Calculated properties

Crystal  Symmetry  Theory  K<sub>0</sub> [GPa]
CaReH9  P63/mmc  GGA-PBE  42